Calculated properties

Compound, Symmetry, System, Functional, Remark, Result
CoRhBi, I-4m2, -, vdW-DF-cx, -, formation enthalpy 0.40 eV/atom
Tm₂GeTe₄, P2/c, -, r2SCAN+rVV10, -, mean atomic volume 31.4 Å³ per atom
YFeInGaN₄, Pmn2₁, -, DFT (r2SCAN), -, mean atomic volume 13.2 Å³ per atom
LiBa₄MnW₂O₁₂, P3m1, -, r2SCAN+U, the magnetic order is undecided, magnetic moment 0.00 μ_B/atom
TaMnSi₂, P2₁/m, no spin, DFT (r2SCAN), -, formation enthalpy -0.14 eV/atom
Sc₂TiSnO₆, P6₃/mcm, -, r2SCAN+rVV10, -, density 3.98 g/cm³; decomposition energy ΔEd (compound minus competing phases) 241 meV atom⁻¹; E_coh per atom 6.41 eV/atom
Ba₂RhO₅, Pnma, -, DFT (r2SCAN), -, magnetic moment 0.00 μ_B/atom
CoGa₄, I4/mmm, -, DFT (r2SCAN), -, largest site-resolved magnetic moment 0.67 μB; magnetisation μ0M 0.00 T; absolute DOS spin polarization at EF 0.00 %; FM stabilisation energy against the most favourable competing order -8.7 meV per magnetic atom
MoF₄, I4/mmm, -, r2SCAN+U+rVV10, -, largest site-resolved magnetic moment 1.03 μB; magnetisation μ0M 0.00 T; FM stabilisation energy against the most favourable competing order -34.9 meV per magnetic atom
BeBH4, C2/m, -, DFT (r2SCAN), -, computed VBM–CBM gap 4.01 eV
Sb4Se3S3, P21/m, -, r2SCAN+rVV10, -, rigidity modulus 14 GPa; elastic modulus 36 GPa
BiVO₄, Cmc2₁, -, G0W0 from r2SCAN (with r2SCAN's spin-orbit coupling added), -, minimum vertical band gap from one-shot GW with spin-orbit coupling 3.30 eV; computed G0W0+SOC direct–fundamental gap difference 0.10 eV
Ni₂PdSnO₅, Cm, -, r2SCAN+U+rVV10, -, density 6.33 g/cm³; decomposition energy ΔEd (compound minus competing phases) 230 meV atom⁻¹
Li5N, Pmma, -, DFT (r2SCAN), -, mean atomic volume 14.5 Å³ per atom
VCo8Al7, Pm-3m, -, DFT (r2SCAN), -, bulk elastic modulus 182 GPa
Al₄SiC₂, P6₃/mmc, -, DFT (r2SCAN), -, magnetic moment 0.00 μ_B/atom
Mg₂Al₄Se₇S, R3m, -, DFT (r2SCAN), -, rigidity modulus 16 GPa; elastic modulus 40 GPa
CrVF₈, P2₁, -, r2SCAN+U+rVV10, -, mean atomic volume 12.9 Å³ per atom
Li5Ni6O9, P1, -, r2SCAN+U, -, computed smallest direct gap 0.41 eV
Co₂Ni₄B, P2/c, -, DFT (r2SCAN), -, computed VBM–CBM gap 0.00 eV
CuHgSbSe₃, Cc, -, DD-r2SCANH with spin-orbit coupling, -, computed VBM–CBM gap 1.06 eV
Mn3AlAs3, P3m1, -, r2SCAN+rVV10, -, density 4.70 g/cm³; decomposition energy ΔEd (compound minus competing phases) 70 meV atom⁻¹; E_coh per atom 3.73 eV/atom; electronic DOS g(EF) 0.13 per eV per atom
Pt₂CrO₇, Pm, -, r2SCAN+rVV10, -, formation enthalpy -1.03 eV/atom
LaMnHfO5, Pna21, -, r2SCAN+U, -, magnetic moment 0.00 μ_B/atom
CuWF₈, C2/c, -, r2SCAN+rVV10, -, formation enthalpy -2.48 eV/atom
CuCrTiO₄, P6₃, -, r2SCAN+U, -, computed VBM–CBM gap 1.56 eV
Hg4PoS3, P-43m, -, r2SCAN+rVV10, -, magnetic moment 0.00 μ_B/atom
CdGa2SnP4, I-4, -, DFT (r2SCAN), -, density 4.53 g/cm³; decomposition energy ΔEd (compound minus competing phases) 22 meV atom⁻¹; E_coh per atom 3.27 eV/atom
Y₅C₃P, Cmcm, -, DFT (r2SCAN), -, formation enthalpy -0.73 eV/atom
MnGa2Al, P-1, -, DFT (r2SCAN), -, rigidity modulus 50 GPa; elastic modulus 123 GPa
TaVC₂, R3̄m, -, DFT (r2SCAN), -, bulk elastic modulus 291 GPa
ZnSnS, Pmm2, no spin, r2SCAN+rVV10, -, formation enthalpy -0.52 eV/atom